| crystal | symmetry | theory | remark | alloy formation enthalpy from the Cm parent compounds MgZn5S5Se and MgHg5S5Se [meV/atom] |
|---|---|---|---|---|
| MgZn3Hg2S5Se | #8 | DFT (LDA) | doubtful: it includes the strain energy of another functional's geometry | 11.96 |